First-principles data

1. Dy<sub>2</sub>FeC<sub>4</sub> (space group Ibam, no. 72): DFT (r2SCAN) formation enthalpy -0.37 eV/atom